{"compound": "ordered GaTe0.5Se0.25S0.25", "space_group": "P3m1", "method": "PET-MAD-S 1.6+D3(BJ) (machine-learned potential)", "bulk modulus [GPa]": 30}
{"compound": "Co3Sn2Te2", "space_group": "R-3m", "method": "SevenNet-0 (machine-learned potential)", "bulk modulus [GPa]": 117}
{"compound": "wurtzite GaSb", "space_group": "P63mc", "method": "MACE-MPA-0 (machine-learned potential)", "bulk modulus [GPa]": 50, "lab value": "GaSb (zincblende, F-43m): bulk modulus = 57 GPa"}
{"compound": "ordered Zr0.25Hf0.75Si", "space_group": "Pm", "method": "PET-MAD-S 1.6 (machine-learned potential)", "bulk modulus [GPa]": 137}
{"compound": "Pb2FeH6", "space_group": "Fm-3m", "method": "MACE-MPA-0 (machine-learned potential)", "bulk modulus [GPa]": 59}
{"compound": "ordered NbAs0.25P0.75", "space_group": "Cm", "method": "MACE-MPA-0 (machine-learned potential)", "bulk modulus [GPa]": 203}
{"compound": "In7N2P3As2", "space_group": "Cm", "method": "GFN1-xTB (tight binding)", "bulk modulus [GPa]": 56}
{"compound": "TaMoC2", "space_group": "P4/mmm", "method": "AM05", "bulk modulus [GPa]": 354}
{"compound": "RuIrCo", "space_group": "P3m1", "method": "SevenNet-l3i5 (machine-learned potential)", "bulk modulus [GPa]": 259}
{"compound": "PtFeNi2", "space_group": "Pmmm", "method": "MACE-MPA-0 (machine-learned potential)", "remark": "not the ground state", "bulk modulus [GPa]": 198}
{"compound": "indium(I) iodide", "space_group": "Cmcm", "method": "DFT (PBEsol)", "bulk modulus [GPa]": 21}
{"compound": "L21 NbRu2Al", "method": "DFT (PBE)", "bulk modulus [GPa]": 232}
{"compound": "ZrSi5N8", "space_group": "Pm", "method": "GFN1-xTB (tight binding)", "bulk modulus [GPa]": 153}
{"compound": "rock-salt LuS", "space_group": "Fm-3m", "method": "DFT (PBE)", "bulk modulus [GPa]": 103}
{"compound": "ordered AlSe0.75S0.25", "space_group": "P3m1", "method": "PBE+D3(BJ)", "bulk modulus [GPa]": 32}
{"compound": "Ir2NiCu", "space_group": "I4/mmm", "method": "MACE-MPA-0 (machine-learned potential)", "bulk modulus [GPa]": 254}
{"compound": "InGaAlP3", "space_group": "P3m1", "method": "GFN1-xTB (tight binding)", "bulk modulus [GPa]": 71}
{"compound": "CaTiNP", "space_group": "R3m", "method": "PET-OMAD-S (machine-learned potential)", "bulk modulus [GPa]": 125}
{"compound": "Mg2SnSiAs4", "space_group": "I-4", "method": "SevenNet-0 (machine-learned potential)", "bulk modulus [GPa]": 46}
{"compound": "CaCd2As2", "space_group": "P-3m1", "system": "in the unit cell of CaCd2P2", "method": "PET-MAD-S 1.6 (machine-learned potential)", "bulk modulus [GPa]": 70}
{"compound": "Mg4HfSnO8", "space_group": "C2/m", "method": "MACE-MPA-0 (machine-learned potential)", "bulk modulus [GPa]": 137}
{"compound": "PtPdSi2", "space_group": "Pmn2_1", "method": "PET-OMat-S (machine-learned potential)", "bulk modulus [GPa]": 158}
{"compound": "RhCuAl2", "space_group": "Fm-3m", "method": "MACE-MPA-0 (machine-learned potential)", "bulk modulus [GPa]": 166}
{"compound": "ordered Hf0.5Zr0.5GeO4", "space_group": "P-4m2", "method": "DFT (PBEsol)", "bulk modulus [GPa]": 184}
{"compound": "Ge5SiN8", "space_group": "I-4", "method": "PET-OMAD-S (machine-learned potential)", "bulk modulus [GPa]": 199}
{"compound": "zirconium monoarsenide", "space_group": "Fm-3m", "method": "SevenNet-0 (machine-learned potential)", "bulk modulus [GPa]": 128}
{"compound": "ordered InSe0.5S0.5", "space_group": "R3m", "method": "optB88-vdW", "bulk modulus [GPa]": 30}
{"compound": "YSc6InN8", "space_group": "Cmmm", "method": "PET-OMAD-S (machine-learned potential)", "bulk modulus [GPa]": 192}
{"compound": "Sc2CN", "space_group": "P4/mmm", "method": "PET-MAD-S 1.6 (machine-learned potential)", "bulk modulus [GPa]": 169}
{"compound": "A-site-ordered spinel CuInCr4S8", "method": "MACE-MPA-0 (machine-learned potential)", "bulk modulus [GPa]": 82}
{"compound": "InAlAsSb", "space_group": "P3m1", "system": "on the lattice of InAlPSb", "method": "PET-MAD-S 1.6 (machine-learned potential)", "bulk modulus [GPa]": 66}
{"compound": "PbMgO2", "space_group": "P4/nmm", "method": "MACE-MPA-0 (machine-learned potential)", "remark": "doubtful: it relaxed to a cell whose proportions differ from the given one's by over 8%", "bulk modulus [GPa]": 24}